[LAK] AlSbP₂Br₂ (space group No. 10): average DOS within approximately ±0.2 eV of the Fermi level = 0.200 states/eV per atom
[PBE+SOC] MgCd (space group No. 227): average DOS within approximately ±0.2 eV of the Fermi level = 0.373 states/eV per atom, average electron speed at the Fermi level = 12.29 10⁵ m/s
[SCAN] Ti₂MnOs (space group No. 225), at 4.5 GPa: average DOS within approximately ±0.2 eV of the Fermi level = 0.513 states/eV per atom, average electron speed at the Fermi level = 5.174 10⁵ m/s, spin polarisation near the Fermi level = -52.17 %, highest spin magnetic moment among all atomic sites = 0.913 μ_B
[DFT (r2SCAN)] Cr3Ge (space group Pm-3n): average DOS within approximately ±0.2 eV of the Fermi level = 0.713 states/eV per atom
[DFT-PBE] PdNi₂Sn (space group No. 225): average DOS within approximately ±0.2 eV of the Fermi level = 0.623 states/eV per atom, average electron speed at the Fermi level = 5.443 10⁵ m/s
[DFT-PBEsol] RuIrSi₂ (space group No. 4), lattice parameters set to RuNiSi₂ values: average DOS within approximately ±0.2 eV of the Fermi level = 0.630 states/eV per atom
[DFT (LDA)] PbGe (space group I-4m2): average DOS within approximately ±0.2 eV of the Fermi level = 0.549 states/eV per atom, average electron speed at the Fermi level = 11.25 10⁵ m/s
[PBE+rVV10L] TiMoSe₄ (space group No. 187) (remark: doubtful): average DOS within approximately ±0.2 eV of the Fermi level = 0.236 states/eV per atom
[DFT (r2SCAN)] Ir₂PdNiSi₄ (space group No. 6): average DOS within approximately ±0.2 eV of the Fermi level = 0.234 states/eV per atom
[DFT-PBEsol] MnTe (space group No. 194), +0.5% (112̄0) biaxial strain (remark: doubtful): average DOS within approximately ±0.2 eV of the Fermi level = 0.350 states/eV per atom
[PW91] ZrC (space group No. 225), lattice parameters set to TaC values: average DOS within approximately ±0.2 eV of the Fermi level = 0.136 states/eV per atom
[PW91] MoWN₂ (space group No. 164), uniaxial [0001] strain of -3.6%: average DOS within approximately ±0.2 eV of the Fermi level = 0.423 states/eV per atom, average electron speed at the Fermi level = 7.250 10⁵ m/s
[rSCAN] Ni₃Cu₃Sn₂ (space group No. 38), -4.5% (001) biaxial strain: average DOS within approximately ±0.2 eV of the Fermi level = 0.523 states/eV per atom
[DFT-PBEsol] Pd₃Ag₃Sn₂ (space group No. 25), strained +2.25% in shear between [010] and [100]: average DOS within approximately ±0.2 eV of the Fermi level = 0.418 states/eV per atom
[DFT-PBEsol] high-temperature hexagonal CsCuCl₃ (space group No. 194), at 2 GPa: average DOS within approximately ±0.2 eV of the Fermi level = 1.141 states/eV per atom, highest spin magnetic moment among all atomic sites = 0.001 μ_B [lab value: CsCuCl3 (phase not stated) at ambient pressure: ordered moment 0.58 μB (for Cu, 4.2 K, neutron diffraction)]
[DFT-PBEsol] MnN (space group P63mc), +2% biaxial strain in the (0001) plane: average DOS within approximately ±0.2 eV of the Fermi level = 0.808 states/eV per atom, average electron speed at the Fermi level = 2.907 10⁵ m/s, spin polarisation near the Fermi level = -49.07 %, highest spin magnetic moment among all atomic sites = 1.221 μ_B, energy difference ΔE with respect to the unstrained lattice = 5.649 meV per atom, average in-plane normal stress (+ tensile, − compressive) = 4.456 GPa [lab value: unstrained MnN (θ, tetragonally distorted rocksalt, I4/mmm): ordered moment 3.3 μB (for Mn, 298 K, neutron powder diffraction)]